First-principles data

* antiperovskite manganese nickel nitride: DFT-r2SCAN plasma frequency 3.00 eV, rms Fermi velocity 2.66 ×10⁵ m/s, resistivity times mean free path 15.7 ×10⁻¹⁶ Ω m²
* CoBO3 [P-1]: r2SCAN+U shifted to the HSE06 gap refractive index at long wavelengths 1.92, electronic permittivity 3.68, refractive index at 589 nm 2.02, birefringence at long wavelengths 0.398, birefringence at 589 nm 0.497, Abbe number 10
* (NH4)2MnF6 [P63mc, No. 186]: r2SCAN+U+rVV10 electron density of states mass 15 m_e, effective density of conduction states at 300 K 1.5e+21 per cm³, distance to the next conduction band of its spin 0.00 eV, distance to the conduction bottom of the other spin 0.68 eV, hole mass 31 m_e, hole density of states mass 30 m_e
* LaAgGaAl2 intermetallic [Imm2, No. 44]: DFT-r2SCAN bulk modulus 81 GPa
* Sc3Ni8Ga4 intermetallic [Fm-3m, No. 225]: DFT-r2SCAN electrons per atom (filled shells, Sc 3d) 1.9, band centre from the Fermi level (filled shells, Sc 3d) -2.30 eV, electrons per atom (filled shells, Ni 3d) 8.9, band centre from the Fermi level (filled shells, Ni 3d) -2.00 eV, electrons per atom (filled shells, Ga 4s) 1.3, band centre from the Fermi level (filled shells, Ga 4s) -7.36 eV
* niobium tin carbide MAX phase: DFT-r2SCAN electrons per atom (filled shells, Nb 4d) 4.2, band centre from the Fermi level (filled shells, Nb 4d) -3.27 eV, electrons per atom (filled shells, Sn 5s) 1.4, band centre from the Fermi level (filled shells, Sn 5s) -8.00 eV, electrons per atom (filled shells, Sn 5p) 2.7, band centre from the Fermi level (filled shells, Sn 5p) -3.63 eV
* BiZn2VO6 [P-1]: DFT-r2SCAN field gradient Vzz (Bi) -54.4 ×10²¹ V/m², field gradient's asymmetry (Bi) 0.72, quadrupole coupling size (Bi) 555 MHz, highest NQR line (Bi) 88.5 MHz, field gradient Vzz (V) -1.15 ×10²¹ V/m², field gradient's asymmetry (V) 0.94
* LaCu2GeN [Cmcm, No. 63]: DFT-r2SCAN plasma frequency 4.43 eV, rms Fermi velocity 5.84 ×10⁵ m/s, resistivity times mean free path 15.8 ×10⁻¹⁶ Ω m², lowest plasma frequency 3.86 eV, highest plasma frequency 5.32 eV, resistivity times mean free path along best axis 11.4 ×10⁻¹⁶ Ω m²
* iodine trichloride [P-1, No. 2]: r2SCAN+rVV10 distance to the next valence band 0.44 eV
* Cs2LiIr(CN)6 [Fm-3m, No. 225]: DFT-r2SCAN field gradient Vzz (Cs) 0.00 ×10²¹ V/m², field gradient Vzz (Li) 0.00 ×10²¹ V/m², field gradient Vzz (Ir) 0.00 ×10²¹ V/m², field gradient Vzz (C) -5.23 ×10²¹ V/m², field gradient's asymmetry (C) 0.00, field gradient Vzz (N) -8.04 ×10²¹ V/m²
* BaAg2SiTeSe3 [P1, No. 1]: r2SCAN+rVV10 elastic constant (C44) 16.8 GPa, elastic constant (C55) 14.7 GPa, elastic constant (C66) 17.8 GPa, elastic constant (C14) -4.2 GPa, elastic constant (C15) 7.2 GPa, elastic constant (C16) -7.0 GPa
* Cs3SbS3 [P213, No. 198]: r2SCAN+rVV10 shifted to the HSE06 gap refractive index at long wavelengths 2.00, electronic permittivity 3.98, refractive index at 589 nm 2.09, Abbe number 14, onset of direct absorption at 1 per μm 3.60 eV, calculated onset above band gap 0.07 eV
* Ba2InRhO6 (barium indium rhodium oxide) [Fm-3m, No. 225]: DFT-r2SCAN states at the Fermi level per eV per atom of its element (Ba 5d) 0.076, states at the Fermi level per eV per atom of its element (In 5s) 0.002, states at the Fermi level per eV per atom of its element (In 5p) 0.029, states at the Fermi level per eV per atom of its element (Rh 4d) 1.96, states at the Fermi level per eV per atom of its element (O 2p) 0.31
* Mg2IrAg intermetallic [P4/mmm, No. 123]: DFT-r2SCAN formation energy -0.31 eV per atom
* PbNp(PO4)2 [R-3, No. 148]: r2SCAN+U other spins edge below the valence band top 0.64 eV, other spins edge above the conduction band bottom 0.53 eV
* K4CaBr6 (potassium calcium bromide) [R-3c, No. 167]: r2SCAN+rVV10 nearest neighbours (Ca–Br) 2.86 Å, nearest neighbours (K–Br) 3.24 Å